Compound	Symmetry	Theory	Plasma frequency [eV]	Rms Fermi velocity [×10⁵ m/s]	Resistivity times mean free path [×10⁻¹⁶ Ω m²]	Lowest plasma frequency [eV]	Highest plasma frequency [eV]	Resistivity times mean free path along best axis [×10⁻¹⁶ Ω m²]
Ca2Ag4Al5	Fmmm	r2SCAN meta-GGA	3.54	6.20	25.9	2.94	3.94	21.9